Calculated properties

formula; space group; system; method; result
soluble anhydrite (anhydrous calcium sulfate); P6422, #181; free carriers (electrons); HSE06 + spin-orbit coupling; "thermopower S with 1e+18 carriers/cm³ at 600 K -524 μV/K; thermopower S with 1e+19 carriers/cm³ at 600 K -328 μV/K; thermopower S with 1e+20 carriers/cm³ at 600 K -147 μV/K"
trigonal NaLiNb2Se4; P-3m1, #164; at 300 K; DFT-r2SCAN; "median velocity of phonons carrying heat along the worst-conducting direction 0.99 km s⁻¹; median phonon lifetime (heat-carrying modes, minimum-κ direction) 11 ps"
monoclinic GST225 (Ge2Sb2Te5); Cm, #8; -; HSE06 + spin-orbit coupling; "thermopower S (undoped, T = 300 K) -24 μV/K; thermopower S (undoped, T = 600 K) -36 μV/K; thermopower S (undoped, T = 900 K) -41 μV/K"
double perovskite Ca2GaTaO6; -; free carriers (electrons); r2SCAN + spin-orbit coupling; "thermopower S with 1e+18 carriers/cm³ at 900 K -805 μV/K; thermopower S with 1e+19 carriers/cm³ at 900 K -606 μV/K; thermopower S with 1e+20 carriers/cm³ at 900 K -409 μV/K; thermopower S with 1e+21 carriers/cm³ at 900 K -216 μV/K"